Computed values

formula  case  method  remark  result
aminated m-HfO₂(001) with 3.8 bridging NH₂/nm² and 3.8 bridging OH/nm²  surface O atom (bonded to 2 Hf, and to B of the adsorbate; 0.2 Å below the adsorbate-free surface's top heavy atom) beside intact adsorbed BCl3, surface coverage 0.95 nm⁻²  HSE06 ΔSCF on r2SCAN+rVV10 geometries  its lab check passed, but had no case like this; the surface is metastable, as it has a lower form  O 1s binding energy (referenced to the vacuum level of the adsorbate-free surface, calibrated to one measured line) 535.73 eV; O 1s binding energy shift relative to the substrate peak 1.03 eV
uncovered (111) face of In₂O₃ in its bixbyite form  O atom (bonded to H and C, and to In of the surface; donating an H bond to O) of intact adsorbed EtOH, surface coverage 0.56 nm⁻²  PBEsol ΔSCF on r2SCAN+rVV10 geometries  -  O 1s binding energy (referenced to the vacuum level of the adsorbate-free surface, calibrated to one measured line) 538.05 eV; O 1s binding energy shift relative to the substrate peak 2.94 eV
clean Cu(111)  O atom (bonded to 3 Cu of the surface) of the adsorbed product of the step MoO2Cl2 → MoOCl2* + O*, surface coverage 1.14 nm⁻²  PBEsol ΔSCF on r2SCAN+rVV10 geometries  its lab check passed, but had no case like this; not fully relaxed in its magnetic state; the product may have lower forms  BE(O 1s) relative to the Fermi edge with single-line experimental calibration 529.06 eV
hydroxylated hexagonal La₂O₃(0001) surface at a coverage of 10.0 OH nm⁻²  surface O atom (bonded to 2 H and 2 La; donating 2 H bonds to O; 0.3 Å above the adsorbate-free surface's top heavy atom) beside reacted acetic acid (split into C2H3O2 (on La) and H (on O)), surface coverage 0.83 nm⁻²  PBEsol ΔSCF on r2SCAN+rVV10 geometries  its lab check passed, but had no case like this; one of several forms of this termination; the surface is metastable, as it has a lower form; other products may be lower; a little less sure, as it converged slowly  O 1s binding energy (referenced to the vacuum level of the adsorbate-free surface, calibrated to one measured line) 536.01 eV